With DFT-HSE06, we obtain for Fr₂NbAt₆ (I4/mmm) a theoretical band gap of 1.1 eV.

Calculations on Pu₂ON (R3̄m) with DFT-HSE06 yield a theoretical band gap of 0.0 eV.

With DFT-HSE06, we obtain for the strontium nickel tantalum oxide Sr₂NiTaO₆ (I4/m) a theoretical band gap of 1.5 eV.

Calculations on CaNiP₄O₁₂ (C2/c) with DFT-HSE06 yield a theoretical band gap of 6.1 eV.

With GW (G0W0 from r2SCAN), we obtain for the calcium cobalt oxide Ca₂Co₃O₈ (P1̄) a theoretical band gap of 1.3 eV.

Calculations on Nd₄N₂Se₃ (C2/c) with DFT-HSE06 (remark: 4f levels left out) yield a theoretical band gap of 2.1 eV.

Calculations on Ca5P9 (Fdd2) with DFT-HSE06 yield a theoretical band gap of 0.0 eV.

With DFT-HSE06, we obtain for C₂₄H₃₆CoN₂O₈ (P1) a theoretical band gap of 4.5 eV.

With DFT-HSE06, we obtain for the potassium lithium copper fluoride K₄LiCu₃F₁₂ (Im3̄m) a theoretical band gap of 1.1 eV.

With DFT-HSE06, we obtain for AgPtAsO₆ (P3̄1c) a theoretical band gap of 0.6 eV.

Calculations on MnC₆O₂N₆H₈ (C2/m) with DFT-HSE06 yield a theoretical band gap of 5.1 eV.

Calculations on AgIr3O9 (P21/m) with DFT-HSE06 yield a theoretical band gap of 0.0 eV.